Calculated properties

Compound; Symmetry; System; Method; Theoretical largest spacing between adjacent energy levels near the Fermi level [eV]; Theoretical HOMO-LUMO gap [eV]
KTl4Br5; Immm; S substituting for Br (site 1 of 3), 1 in 15; TASK; 3.888; 0.000